Calculated properties

Compound; System; Functional; Remark; Result
α-cristobalite SiO2(101) slab with 4.9 single Si–OH groups per square nanometer of surface; "reaction La-O-H* + GaMe3 → La-O-GaMe2* + CH4 (next cycle's ligand exchange; following O-H* + LaCp3 → O-La(C5H5)2* + CpH and then O-La(C5H5)2* + H2O → O-La(C5H5)(OH)* + CpH and then O-La(C5H5)(OH)* + H2O → O-La(OH)2* + CpH; the grafted La is bonded to two O and two OH of the surface), in-plane supercell area of 1.63 nm²"; HSE06-D3(BJ)//r2SCAN+rVV10; "not checked against measurements; the starting surface has a lower form"; "ΔE_ads of the pre-reaction complex (negative when bound) -1.31 eV; energy of the separated products relative to the separated reactants -1.13 eV; overall reaction energy at the most favourable site found (isolated reactants → isolated products) -1.27 eV; E(adsorbed products before desorption) − E(separated reactants) -1.24 eV; energy required to desorb the gaseous product 0.11 eV"
V_O defect in the interface region of SiO2 on Si(001); within non-crystalline SiO2, 0.5 Å from interface no. 1; HISS; "one site in one model; a metastable level in HSE06; the same calculation in HSE06 missed its lab check"; Fermi energy relative to the Si VBM at which charge states +2 and +1 are equally stable 0.31 eV
surface reaction SiH3N(CH3)2* → SiH2N(CH3)2* + H* on silicon-terminated NbSi2(10-12) precovered with 3.9 CH3O/nm²; in-plane cell area 1.53 nm²; harmonic transition-state theory on optB88-vdW//rev-vdW-DF2; "the same calculation in rev-vdW-DF2 missed its lab check on clean surfaces' barriers; the layer rearranges into a higher form than its reference, and a lower one may exist; may be too fast, as any rise to the separated fragments isn't counted"; log10 γ (reaction probability per gas-phase collision with the surface, no blocking by the layer, 300 °C) 0.0
Si vacancy with added H near the interface of SiO2 on 4H-SiC(11-20); 2.3 Å into the 4H-SiC from interface 1; TASK; "one site in one model; shallow levels aren't counted; the passivant doesn't stay bonded at the defect; the defect moves or rebonds away from this site; its rebonding leaves an atom further out short of a bond; its depth differs with its charge"; "most stable defect charge state at the valence-band edge of 4H-SiC 2 e; equilibrium defect charge with EF aligned to the bottom of the conduction band of 4H-SiC -3 e"